Computed values

formula, system, functional, remark, result
rearranged form of amorphous Si3N4 with F and NH, "one impact of a neutral 25 eV H atom, incident along the normal, on a line that passes 1.77 Å from H 0.7 Å above the top and 1.30 Å from N at the top, slab at 0 K, depths below the host's highest atom, negative above it", r2SCAN molecular dynamics, "the total energy wasn't well conserved; one trajectory, not a mean; a learned potential made the glass", gain in potential energy (at 0.1 fs) -0.02 eV; gain in potential energy (at 1 fs) -0.02 eV; gain in potential energy (at 2 fs) 0.06 eV; gain in potential energy (at 2.9 fs) 0.47 eV; gain in potential energy (at 3.8 fs) 1.53 eV; gain in potential energy (at 4.8 fs) 4.51 eV
clean (110) surface of tungsten, "one impact of a neutral 50 eV Ar atom, θ_i = 0° from the normal, aim point 0.1 Å off the center of the widest top-layer gap, impact parameter b = 1.57 Å (top W) and 1.73 Å (top W), T_slab = 0 K, depth = 0 at the topmost host atom, positive downward", r2SCAN molecular dynamics, "one trajectory, not a mean", gain in potential energy (at 28.1 fs) 25.55 eV; gain in potential energy (at 34.8 fs) 24.24 eV; gain in potential energy (at 39.3 fs) 32.60 eV; gain in potential energy (at 61 fs) 18.50 eV; gain in potential energy (at 93 fs) 22.39 eV; gain in potential energy (at 112.5 fs) 25.35 eV
"Si(100)-(2×1), with one H on each dimer atom, then modified (H replaced by Br: 0.8 per nm²)", "recoil ejection of SiBr from the surface, kick along the outward normal to the group SiBr as a whole, which has 3 Si-Si bonds to the surface and whose Si lies 2.08 Å below the highest atom, 1.18 nm² cell at 0 K, one trajectory after a recoil of 19.06 eV", r2SCAN molecular dynamics, -, gain in potential energy (at 9.02 fs) 0.92 eV; gain in potential energy (at 18.4 fs) 2.66 eV; gain in potential energy (at 28.01 fs) 4.37 eV; gain in potential energy (at 37.96 fs) 5.54 eV; gain in potential energy (at 50 fs) 6.57 eV; gain in potential energy (at 60.77 fs) 7.41 eV
"hydroxylated monoclinic HfO2(-111), with 2.3 terminal OH and 2.3 bridging OH per nm², after 4.6 exchanges per nm² of OH for F", "one impact of a neutral 25 eV Ar atom, incident along the normal, aimed at a point 0.1 Å from the highest Hf atom, on a line that passes 1.88 Å from F 0.6 Å above the top and 0.10 Å from Hf 0.4 Å below the top, slab at 0 K, depths below the host's highest atom, negative above it", r2SCAN molecular dynamics, "the total energy wasn't well conserved; one trajectory, not a mean", gain in potential energy (at 1.2 fs) -0.02 eV; gain in potential energy (at 7.1 fs) -0.06 eV; gain in potential energy (at 13 fs) -0.06 eV; gain in potential energy (at 18.9 fs) 0.57 eV; gain in potential energy (at 24.9 fs) 7.28 eV; gain in potential energy (at 30 fs) 20.72 eV